Calculated properties

When HfI4 adsorbed on bare monoclinic ZrO2(-111) (coverage 0.75 per nm², intact) is calculated with RPBE-D3//r2SCAN+rVV10 (remark: not checked against measurements), the electronic adsorption energy ΔE_ads, exothermic negative is -3.03 eV. When tetragonal (P42/nmc) Hf0.5Zr0.5O2 with Ga on 3.12% of the cation sites, Sc on 3.12% of the cation sites and compensating vacancies on 1.56% of the O sites (stress-free, one quasi-random Hf15Zr15GaScO63 cell) is calculated with r2SCAN+rVV10 (remark: not checked against measurements; the tetragonal cell is distorted, and is tetragonal only on average), the direction-averaged optical permittivity is 4.87. When a pair made of a native O interstitial and a native O interstitial in ZnGaInO4 (P2/m, #10) (with its cations ordered, net spin 1 μB at charge -1 and 0 μB at charge -2) is calculated with DD-r2SCAN (remark: one charge is never the lowest (negative U); the pair isn't bound at some charges; such values missed their lab check), the energy released on relaxing charge state -1 from the equilibrium geometry of charge state -2 to its own is 1.22 eV, the Huang–Rhys S of the final charge state -1 after a vertical transition at the geometry of charge state -2 is 35, the effective vibrational quantum ħΩ at charge -1 along the generalized coordinate Q between charge states -1 and -2 is 31 meV, the energy released on relaxing charge state -2 from the equilibrium geometry of charge state -1 to its own is 1.42 eV, the Huang–Rhys S of the final charge state -2 after a vertical transition at the geometry of charge state -1 is 38 and the effective vibrational quantum ħΩ at charge -2 along the generalized coordinate Q between charge states -1 and -2 is 34 meV. When H_i in a-In-Si-O (In:Si = 5:1) (mean over sites) is calculated with HSE06 (relaxed in HSE06) (remark: a learned potential made the glass; probably too shallow; leaves out levels buried in the valence band, so may be too shallow), the occupied KS level of H measured from the conduction-band minimum, q = -1 is -2.06 eV. We ran HSE06 on a Ga-site vacancy close to the interface of SiO2 on the polar GaN faces (3.3 Å into the GaN from interface 1, the Ga face, (0001), of GaN against SiO2) (remark: one site in one model; shallow levels aren't counted; the defect moves or rebonds away from this site) and found that its stable defect charge at EF − EV = 0, with EV that of GaN is 3 e and its stable charge state at the CBM of GaN is -3 e. We ran r2SCAN on HSE06 geometries on In-site Pt in InP (charge +1, spin 1, about Cs symmetry, nucleus: P with 1 Pt at 2.35 Å and 3 In at 2.59 to 2.63 Å, 2.35 Å from the atom with the most spin, mean of 2 alike) (remark: the ground state is unsure) and found that its integrated spin magnetization in the atom's Voronoi volume is 0.200 electrons. We ran transition-state theory with Eckart tunneling on CCSD(T)//ωB97X-D3(BJ) on the gas-phase conversion of SiBr4 to SiBr3SiCl3 via silylation by SiHCl3 with release of HBr (remark: not checked against measurements; its basis overbinds saddles with such heavy atoms, so the barrier is probably too low) and found that its log10 k at 100 °C (high-pressure limit, k in cm³ molecule⁻¹ s⁻¹) is -54.6, its log10 k at 200 °C (high-pressure limit, k in cm³ molecule⁻¹ s⁻¹) is -46.2, its log10 k at 300 °C (high-pressure limit, k in cm³ molecule⁻¹ s⁻¹) is -40.7 and its log10 k at 400 °C (high-pressure limit, k in cm³ molecule⁻¹ s⁻¹) is -36.8. We ran HSE06 on r2SCAN geometries on an O atom (bonded to 3 Ga; 3.19 Å from the defect) at an O vacancy holding one H (charge -1; as H on metal; the missing O was bonded to 1 In and 2 Ga; nearest metals In at 1.8 Å, Ga at 1.8 Å, Ga at 2.4 Å, Ga at 3.2 Å and Ga at 3.3 Å) in amorphous In-Ga-Zn oxide (In:Ga:Zn = 1:4:1) (remark: such values missed their lab check; a learned potential made the glass; metals trap two of the electrons, and in HSE06 such forms are almost never as stable as charge +1) and found that its C_Q(¹⁷O) is 3.79 MHz. We ran ωB97M-V/SMD//B3LYP-D4 on aqueous-phase B–O bond scission by H2O in the B(OH)2–OSi(OH)3 cluster model of borosilicate glass (no further explicit waters, etchant at 1 mol/L, direct path with no adduct) (remark: this method missed its lab check) and found that its electronic energy change on forming the reactant complex from the isolated reactants is -23.6 kJ/mol, its electronic energy of the transition state relative to the separated reactants (B-O forms, B-O breaks and H transfer) is 102.7 kJ/mol and its electronic energy of the post-reactive complex measured from the reactants at infinite separation is -23.0 kJ/mol. When a Si atom (in C8H23N2Si; bonded to 2 H and 2 N, and to 2 Ru of the surface) of reacted SiH2(NEt2)2 (turned into C8H23N2Si (with H from the slab, on Ru)) on Ru(0001), with a full layer of H in fcc hollows (coverage 0.63 per nm²) is calculated with r2SCAN on r2SCAN+rVV10 geometries (remark: other products may be lower), the ground-state QTAIM charge of Si is 2.36 e, the Bader charge on Si in the core-hole state, including the charge of the hole is 1.45 e and the Bader electrons gained by the adsorbate upon core-hole creation (overestimates the charge transfer) is 1.02. We ran r2SCAN ΔSCF on r2SCAN+rVV10 geometries on a Ga atom (bonded to 3 C, and to 3 W of the surface) of intact adsorbed GaMe3 on adsorbate-free W(110) (coverage 0.88 per nm²) (remark: not checked against measurements; at best metastable, as a reacted form is lower) and found that its work-function-corrected Ga 2p3/2 core-level shift relative to Ga bonded to 3 C in gaseous GaMe3 (adsorbate-free surface Φ added) is -2.11 eV, its initial-state part of the Ga 2p3/2 shift (relative to Ga bonded to 3 C in gaseous GaMe3, after adding the adsorbate-free surface's work function) is 0.97 eV and its final-state (screening) part of the Ga 2p3/2 shift (relative to Ga bonded to 3 C in gaseous GaMe3, after adding the adsorbate-free surface's work function) is -3.08 eV. We ran harmonic transition-state theory on RPBE//rev-vdW-DF2 on the reaction Ir(CH2CHCHCH2)(Cp)* → Ir(CH2CHCHCH)(Cp)* + H* on Ir(100) and found that its log10 of the reverse rate constant in s⁻¹ at 300 °C, per site at unit coverages is -20.8 and its log10 of the reaction probability per gas-surface collision at 300 °C is -11.9.